DFT results

| compound | space group | system | theory | remark | A(¹¹B) principal value (smallest in magnitude) [MHz] | middle ¹¹B hyperfine tensor eigenvalue (ordered by magnitude) [MHz] | largest-magnitude principal value of the ¹¹B hyperfine tensor [MHz] | core polarisation term of the ¹¹B isotropic HFCC [MHz] |
|---|---|---|---|---|---|---|---|---|
| h-BN | P63/mmc | C on N's site next to C on N's site, at the measured lattice, charge +1, spin 1/2, about C2v symmetry, nucleus: B with 2 N at 1.42 to 1.44 Å and 1 C at 1.54 Å, 1.54 Å from the atom with the most spin, mean of 2 alike | HSE06 | in a test radical the isotropic part was over 25% off the all-electron value | -10.5 | -12.4 | -12.5 | 0.74 |